DFT (PBEsol) run on MnPtAg in I4mm finished: lowest zone-center optical phonon frequency (negative if imaginary) = 132.2 cm-1
AM05 run on half-Heusler TiCoSb in F-43m finished: calculated band gap E_g = 1.14 eV
PET-OMat-S (machine-learned potential) run on SnSi6C in Pm finished: compression modulus = 88 GPa
DFT (r2SCAN) run on Ti₂ZnGa in P4/mmm finished: near-Fermi-level density of states (DOS, window half-width ≈ 0.2 eV) = 0.835 states/eV per atom, average Fermi velocity = 2.888 10⁵ m/s
MACE-MPA-0+D3(BJ) (machine-learned potential) run on Hf₃S₄Se₂ in P3m1 finished: modulus of rigidity (Hill average) = 24.66 GPa, VRH Young's modulus = 61.09 GPa, elastic stiffness c11 = 138.2 GPa, elastic stiffness c12 = 25.45 GPa, elastic stiffness c13 = 8.23 GPa, elastic stiffness c33 = 45.08 GPa
HISS run on ordered Cd₀.₂Zn₀.₈S in R3m finished: volume per atom = 20.6 Å^3/atom
SevenNet-0 (machine-learned potential) run on W₂Ge in P3̄m1 finished: ΔE_f = -0.02 eV/atom
optB88-vdW run on Al4Pb in I4/m finished: volume per atom = 21.4 Å^3/atom